Calculated properties

Formula; Symmetry; Case; Method; Result; measured
copper tin sulfide Cu2SnS3; Imm2; -; LDA+SOC; density of states within about 0.2 eV of the Fermi level 0.072 states/eV per atom; -
perovskite AlTi3C; -; uniaxial strain ∥ [110]: +2.25%; DFT (r2SCAN); "density of states within about 0.2 eV of the Fermi level 0.597 states/eV per atom; energy relative to the unstrained cell 5.398 meV/atom; uniaxial stress, positive in tension 5.236 GPa"; -
BaMgAg2Al; Imm2; -; DFT (PBEsol); "density of states within about 0.2 eV of the Fermi level 0.612 states/eV per atom; Drude plasma energy (mean over directions) 4.513 eV; resistivity times mean free path, ρλ (mean over directions) 14.90 10⁻¹⁶ Ω m²"; -
copper zinc oxide Cu2Zn3O5; R3m; constrained to the Cd2Zn3O5 lattice; DFT (r2SCAN); density of states within about 0.2 eV of the Fermi level 0.616 states/eV per atom; -
Y-Pt-Ga compound Y3Pt2Ga; P4/mmm; -; hybrid DFT (HSE06); "density of states within about 0.2 eV of the Fermi level 0.445 states/eV per atom; shear modulus (Hill average) 40.23 GPa; Young's modulus (Hill average) 105.6 GPa; elastic constant C11 141.2 GPa; elastic constant C12 81.56 GPa; elastic constant C13 60.62 GPa"; -
Ta-Zr-Mo compound TaZr2Mo5; I4/mmm; -; hybrid DFT (HSE06); density of states within about 0.2 eV of the Fermi level 0.711 states/eV per atom; -
Ni-Al compound NiAl2; Fm-3m; -; DFT (LDA); "density of states within about 0.2 eV of the Fermi level 0.422 states/eV per atom; mean Fermi velocity 9.089 10⁵ m/s"; -
Zr-Ni-Cu compound ZrNi2Cu3; P6/mmm; -; DFT (LDA); density of states within about 0.2 eV of the Fermi level 0.561 states/eV per atom; -
Hf-Pd-Ag compound Hf2PdAg; Fm-3m; -; DFT (LDA); "density of states within about 0.2 eV of the Fermi level 1.005 states/eV per atom; mean Fermi velocity 4.121 10⁵ m/s"; -
lithium strontium zinc fluoride LiSrZnF6; P312; -; HISS; density of states within about 0.2 eV of the Fermi level 0.959 states/eV per atom; -
CSi3; P-6m2; biaxially strained by +1.5% in the (0001) plane; GFN1-xTB (tight binding); "density of states within about 0.2 eV of the Fermi level 0.062 states/eV per atom; energy relative to the unstrained cell 4.678 meV/atom; mean in-plane stress, positive in tension 3.180 GPa"; -
Zr2NaSbTe2; R-3m; -; TPSS; density of states within about 0.2 eV of the Fermi level 0.374 states/eV per atom; -
NbWSe3Te; P3m1; -; DFT (LDA); density of states within about 0.2 eV of the Fermi level 0.732 states/eV per atom; -
Ca2Os2Ge2C; C2/m; -; DFT (r2SCAN); density of states within about 0.2 eV of the Fermi level 0.327 states/eV per atom; -
strontium iron oxide Sr2FeO3; Immm; -; optB86b-vdW; "density of states within about 0.2 eV of the Fermi level 0.462 states/eV per atom; spin polarisation near the Fermi level -78.39 %; largest spin moment on one atom 2.381 μB"; Sr2FeO3 (phase not stated): ordered moment = 3.1 μB (for Fe)
Sr-Au-Sn compound SrAu2Sn2; I4/mmm; -; hybrid DFT (HSE06); density of states within about 0.2 eV of the Fermi level 0.353 states/eV per atom; -